Calculated properties

A defect pair of La replacing Hf and La replacing Hf in orthorhombic HfO₂ in Pca2₁ (energetically preferred configuration in each charge state) was studied in HSE06 hybrid DFT (remark: not checked against measurements), where its relaxation volume (charge 0) equals 27.2 Å³, its slope of the formation energy with tensile biaxial strain in the (001) plane (charge 0) equals -497 meV/% and its slope of the formation energy with tensile strain under uniaxial stress along [100] (charge 0) equals -140 meV/%. Within ωB97X-D3(BJ), an intermediate species in the vapor-phase ligand exchange of InF₃ with SnCl₄ producing InClF₂ and SnCl₃F (total spin 0, having both the existing and the new bonds) is found to have a In-F distance (bond that the reaction breaks) of 2.06 Å, a In-F Mayer bond order (bond that the reaction breaks) of 0.43, a Sn-Cl distance (bond that the reaction breaks) of 2.48 Å, a Sn-Cl Mayer bond order (bond that the reaction breaks) of 0.64, a In-Cl distance (bond that the reaction forms) of 2.46 Å and a In-Cl Mayer bond order (bond that the reaction forms) of 0.52. Within DD-PBE0 on HSE06 geometries, a defect pair of Al replacing Ti and F replacing O in rutile TiO₂ (charge -1, spin 1/2, about C1 symmetry, nucleus: Ti with 6 O at 1.98 to 2.04 Å, with the most spin) is found to have a net spin on the atom (in its Voronoi cell) of 0.600 electrons. A defect pair of Sr replacing Hf and an O vacancy in HfZrO₄ in Pc (polar orthorhombic phase, Hf and Zr in alternate (001) planes, charge -1, spin 1/2, on the O site with 2 Hf and 1 Zr at a mean 2.11 Å, about C1 symmetry, nucleus: O with 2 Hf at 2.09 to 2.33 Å and 2 Zr at 2.16 to 2.24 Å, 2.24 Å from the atom with the most spin) was studied in r²SCAN on HSE06 geometries (remark: in a test radical the isotropic part was over 25% off the all-electron value), where its isotropic ¹⁷O hyperfine coupling a equals -18.3 MHz and its axial ¹⁷O hyperfine coupling b (A∥ = a + 2b) equals -5.20 MHz. *SiHOCH₃ decomposition to *CH₃O + *SiH over the Si-terminated (021) facet of ZrSi₂ (lattice constants c < a < b) was studied in harmonic transition-state theory on r²SCAN+rVV10//rev-vdW-DF2 (remark: the same calculation in rev-vdW-DF2 missed its lab check on barriers), where its log10 of the forward rate constant in s⁻¹ (200 °C) equals 7.3, its log10 of the forward rate constant in s⁻¹ (300 °C) equals 8.4, its log10 of the forward rate constant in s⁻¹ (400 °C) equals 9.1 and its log10 of the backward rate constant in s⁻¹ (300 °C, per site at unit coverages) equals -0.5. An In atom (bonded to 5 O at 2.09 to 2.24 Å) in amorphous 2:1:3 indium-gallium-zinc oxide (pristine structure from quench run 7) was studied in LAK on r²SCAN geometries (remark: such values missed their lab check, which had only other elements; a learned potential made the glass), where its quadrupole coupling C_Q of ¹¹⁵In equals 283 MHz. Within transition-state theory on PBEsol with r²SCAN+rVV10's prefactor, one adsorbed zirconium atom at a step with a triangular microfacet (B type) on the (111) surface of copper (remark: the same calculation in r2SCAN+rVV10 missed its lab check on barriers; the adatom is metastable, as it's lower once it enters or rearranges the surface) is found to have a rate per path of hopping along the step's foot (25 °C) of 8.7e+08 s⁻¹, a rate per path of hopping along the step's foot (100 °C) of 4.1e+09 s⁻¹, a rate per path of hopping along the step's foot (250 °C) of 2.4e+10 s⁻¹ and a rate per path of hopping along the step's foot (400 °C) of 6.4e+10 s⁻¹. The etch step (*Ge)SiCl3 + Cl(g) → *Ge• + SiCl4(g) (Cl• breaking the last Si-Ge back bond, from the Si side) on Ge(111), with one H on each top Ge atom (1.25 nm² cell) was studied in rev-vdW-DF2//r²SCAN+rVV10 (remark: not checked against measurements; its electronic state is in doubt; without the halogen atom's spin-orbit coupling), where its reaction energy (from the separated reactants to the separated products) equals -2.06 eV and its reaction energy (from the separated reactants to the adsorbed products, before desorption) equals -2.31 eV. Within DFT (PBEsol), the band of the symmetric C-H stretch of CH3 bonded to O (2 modes per cell) at the reacting site after the step O-Hf(OMe)3* + H2S → O-Hf(OMe)2(SH)* + MeOH (earlier: Hf(OMe)4 monomer binds at O-H and loses OMe as MeOH) on α-cristobalite SiO2(101) with 4.9 single silanols per nm² (1.6 nm² cell) (remark: the product may have lower forms) is found to have a mean length of the stretching bonds of 1.106 Å. A periodically ordered alloy containing 1 Cr_Mo per 16 Mo lattice sites in Mo in Im3̄m (Mo₁₅Cr (Pm-3m), neutral cell) was studied in r2SCAN meta-GGA (remark: good to about 1 Å³), where its volume change per Cr atom (from the pure host) equals -3.8 Å³. the aqueous reduction reaction [Ni(NH₃)₂(H₂O)₄]³⁺ + e⁻ ⟶ [Ni(NH₃)₂(H₂O)₄]²⁺ was studied in r²SCAN-D4/SMD//B3LYP-D4 with no outer waters and a literature proton hydration energy (remark: the same calculation in ωB97M-V/SMD missed its lab check; the method's mean absolute error on like measurements is 0.26 V), where its standard reduction potential vs SHE equals 2.15 V. Within HSE06 ΔSCF on r²SCAN geometries, a defect pair of Cl replacing O and Zn replacing Ga in beta-Ga₂O₃ in C2/m (charge 0, on the O site with 3 Ga at 1.84 to 1.94 Å and the Ga site with 4 O at 1.84 to 1.87 Å, atom: Zn with 3 O at 1.86 to 1.89 Å and 1 Cl at 2.35 Å, part of the defect) (remark: such values missed their lab check, which had only other elements) is found to have a core-level Zn 2p binding-energy shift (relative to Zn on Ga's site at charge -1) of 0.99 eV. Be on Si's site next to interstitial O in 4H-SiC in P63mc (4H polytype, charge -1, spin 1/2, on the quasi-cubic site of Si, about Cs symmetry, nucleus: C with 1 O at 1.36 Å and 2 Si at 1.81 Å, with the most spin) was studied in r²SCAN on HSE06 geometries, where its net spin on the atom (in its Voronoi cell) equals 0.677 electrons. A defect pair of Li replacing Zn and the F interstitial in monoclinic InGaZnO₄ in P2/m (Ga and Zn ordered in rows, charge -1, spin 1/2, about C1 symmetry, nucleus: Ga with 4 O at 1.82 to 1.87 Å, 1.82 Å from the atom with the most spin) was studied in HSE06 hybrid DFT (remark: the isotropic part lacks core polarization), where its principal ⁶⁹Ga hyperfine value (smallest in size) equals -85.2 MHz, its principal ⁶⁹Ga hyperfine value (middle in size) equals -89.3 MHz and its principal ⁶⁹Ga hyperfine value (largest in size) equals -90.8 MHz. An O atom (bonded to 2 Ga and 2 Zn at 1.87 to 2.25 Å) in amorphous Ga-Zn oxide (Ga:Zn = 1:2) (defect-free, quenched sample 7) was studied in LAK on r²SCAN geometries (remark: such values missed their lab check; a learned potential made the glass), where its quadrupole coupling C_Q of ¹⁷O equals -3.78 MHz. the SiH₂I₂* → SiHI₂* + H* step on CsCl-type RuSi(110) with Ru/Si termination and a CO precoverage of 6.2 nm⁻² (in-plane cell area 0.97 nm²) was studied in rev-vdW-DF2 (remark: this method missed its lab check on clean surfaces' barriers; it may split as it lands), where its activation barrier from the adsorbed reactant equals 0.54 eV. gaseous Co(O2CH)2 (name: bis(formato)cobalt) was studied in binary-encounter-Bethe (BEB) theory on Hartree-Fock orbitals with an ωB97M-V threshold (remark: not checked against measurements), where its electron-impact ionization rate coefficient (Maxwellian electrons, kT = 2 eV) equals 7e-17 m³/s. The band of the antisymmetric W-F stretch of F bonded to Ru and W (one mode per cell) at the reacting site after the step WF6 → WF5* + F* on Ru(0001) with hcp-site O at one-quarter-monolayer coverage in a (2×2) arrangement (in-plane cell area of 1.0 nm²) was studied in DFT (PBEsol) (remark: not checked against measurements; the product may have lower forms), where its infrared intensity (per cell, field normal to the surface) equals 1.1 km/mol. A defect pair of Be replacing Ga and Mg replacing Ga in hexagonal GaN (spin magnetic moments of 1 and 0 μB in charge states -1 and -2, respectively) was studied in DD-r²SCAN + one-dimensional multiphonon theory with HSE06 coupling (remark: the pair isn't bound at some charges; from an extrapolated curve; near or past the s-wave limit, so it only shows fast capture; such values missed their lab check badly, and real capture can be far faster), where its direct multiphonon capture cross-section at 300 K (hole capture at charge -2) equals 3.6e-14 cm². A defect pair of N replacing O and Si replacing La in A-type La₂O₃ (charge 0, at a 4-fold site of O, C1 but nearly Cs symmetry, local vibrational mode: the 4th highest of 5, mainly a stretch of O-Si) was studied in r2SCAN meta-GGA, where its share of the mode's kinetic energy (on the defect's Si) equals 0.42, its share of the mode's kinetic energy (on an O 1.70 Å from the defect's Si) equals 0.41, its share of the mode's kinetic energy (on an O 1.68 Å from the defect's Si, the higher in share of 2 such) equals 0.06, its share of the mode's kinetic energy (on an O 1.68 Å from the defect's Si, the lower in share of 2 such) equals 0.04, its share of the mode's kinetic energy (on the defect's N) equals 0.02 and its angle of the motion from the c axis (for the defect's Si) equals 7 degrees. Within rev-vdW-DF2, Al(N(CH3)2)3Cl adsorbed on Al/Cu-terminated θ-CuAl2(101) (remark: this method missed its lab check; the surface itself rearranges) is found to have a formation energy (against Al(s), CH4(g), NH3(g), HCl(g) and H2(g)) of 1.05 eV. the second transition state in the aqueous oxidation of the Si-H bond of SiF3-H by H2O2 with NH3 (3 further explicit waters, etchant at 1 mol/L, its parts already together, multistep oxidation; at this point: Si-O forms) was studied in ωB97M-V/SMD//B3LYP-D4, where its Si-H Wiberg bond order (bond to the leaving group) equals 0.81, its intrinsic atomic orbital charge on the central Si equals 1.74 e, its intrinsic atomic orbital charge on the leaving H equals -0.27 e and its Si-O Wiberg bond order (forming bond) equals 0.09. Within r²SCAN+rVV10//rev-vdW-DF2, the reaction Ir(MeCp)(cod)* → Ir(cyclo[C(CH2)CHCHCHCH])(cod)* + H* on Ir(211) precovered with 7.7 O per nm² (1.82 nm² cell, cod: 1,5-cyclooctadiene) (remark: the same calculation in rev-vdW-DF2 missed its lab check on clean surfaces' barriers) is found to have an energy of the transition state relative to the gas-phase reactant of -2.11 eV. Within r2SCAN meta-GGA, a Ga atom (bonded to 4 O; to 5 O without the defect; 3.98 Å from the defect) at an O vacancy holding two H (charge 0; as two H on metals; the missing O was bonded to 2 In and 2 Ga; nearest metals Ga at 2.0 Å, Ga at 2.0 Å, In at 2.6 Å, In at 2.6 Å and Ga at 3.5 Å) in amorphous In-Ga oxide (In:Ga = 2:1) (remark: such values missed their lab check; a learned potential made the glass) is found to have a quadrupole coupling C_Q of ⁷¹Ga of 23.9 MHz and a field-gradient asymmetry η of 0.60. Within DD-PBE0 on HSE06 geometries, Au on Si's site next to Bi on Si's site in diamond cubic Si in Fd-3m (charge +1, spin 3/2, about C3v symmetry, nucleus: Si with 3 Si at 2.34 Å and 1 Bi at 2.62 Å, 4.41 Å from the atom with the most spin, mean of 3 alike) (remark: the ground state is unsure; the isotropic part lacks core polarization) is found to have an isotropic ²⁹Si hyperfine coupling a of -1.38 MHz and an axial ²⁹Si hyperfine coupling b (A∥ = a + 2b) of -2.37 MHz. Within r²SCAN+rVV10, one triplet O2 molecule in amorphous GeO2 (at one cell's lowest site, centred 3.22 Å from the nearest atom of the undisturbed glass, closest contact O to O 3.14 Å, at rest) (remark: a learned potential made the glass; the search can miss sites where the gas takes an electron or reacts) is found to have a harmonic wavenumber of the guest with the glass held still (highest mode) of 1640 cm-1, a harmonic wavenumber of the guest with the glass held still (2nd highest mode) of 80 cm-1, a harmonic wavenumber of the guest with the glass held still (3rd highest mode) of 60 cm-1, a harmonic wavenumber of the guest with the glass held still (4th highest mode) of 50 cm-1, a harmonic wavenumber of the guest with the glass held still (5th highest mode) of 40 cm-1 and a harmonic wavenumber of the guest with the glass held still (6th highest mode) of 30 cm-1. Within rev-vdW-DF2, Hf(CH3O)(MeCp)2(CH3)(NH3) adsorbed on Hf/N-terminated HfN(100) is found to have a net Bader charge on the adsorbate of -1.73 e, a work function change on adsorption (one adsorbate per 1.54 nm²) of -0.64 eV and a highest harmonic wavenumber of the adsorbate of 3443 cm-1. An O atom (bonded to 1 In and 2 Ga; 3.61 Å from the defect) at interstitial H (charge -1; as a hydroxyl; nearest metals Ga at 2.3 Å, Ga at 2.5 Å, In at 2.5 Å, In at 3.2 Å and In at 3.2 Å) in a-InGaO (In:Ga = 1:1) was studied in HSE06 on r²SCAN geometries (remark: such values missed their lab check; a learned potential made the glass; metals trap two of the electrons, and in HSE06 such forms are almost never as stable as charge +1; includes a lasting rearrangement of the glass), where its quadrupole coupling C_Q of ¹⁷O equals 5.59 MHz. Within CCSD(T)//ωB97X-D3(BJ), gaseous Sc(vinyl)3 (name: trivinylscandium) (remark: not checked against measurements) is found to have a vertical ionization energy of 9.03 eV, an adiabatic ionization energy (the cation is rearranged) of 5.61 eV, an adiabatic electron affinity (the anion is rearranged) of 0.21 eV and an anion vertical detachment energy (the anion is rearranged) of 0.81 eV. Within r2SCAN meta-GGA, orthorhombic NiGe in Pnma (MnP-type, b < a < c, (010)[001] shear, all other stress components relaxed) is found to have a distance between the Ni-Ni neighbours that the load stretches most (at 0% shear strain) of 2.817 Å, a distance between the Ni-Ni neighbours that the load stretches most (at 1.4% shear strain) of 2.842 Å, a distance between the Ni-Ni neighbours that the load stretches most (at 3.5% shear strain) of 2.892 Å, a distance between the Ni-Ni neighbours that the load stretches most (at 7% shear strain) of 3.006 Å, a distance between the Ni-Ni neighbours that the load stretches most (at 8.8% shear strain) of 3.078 Å and a distance between the Ni-Ni neighbours that the load stretches most (at 9.2% shear strain) of 3.105 Å. Within HSE06 on r²SCAN geometries, an O atom (bonded to 3 In and 1 Zn; 2.87 Å from the defect) at interstitial H (charge -1; as a hydroxyl; nearest metals In at 2.6 Å, In at 2.7 Å, In at 2.7 Å, In at 2.8 Å and In at 2.9 Å) in amorphous In-Ga-Zn oxide (In:Ga:Zn = 2:3:1) (remark: such values missed their lab check; a learned potential made the glass; it may ionize in a larger cell; metals trap two of the electrons, and in HSE06 such forms are almost never as stable as charge +1; includes a lasting rearrangement of the glass) is found to have a quadrupole coupling C_Q of ¹⁷O of -1.41 MHz. Within r²SCAN with semicore states, an In atom (bonded to 5 O at 2.07 to 2.30 Å) (the 2nd highest in coupling of 3 such) in amorphous 3:2:1 indium-gallium-zinc oxide (pristine structure from quench run 3) (remark: such values missed their lab check, which had only other elements; a learned potential made the glass) is found to have a quadrupole coupling C_Q of ¹¹⁵In of -174 MHz.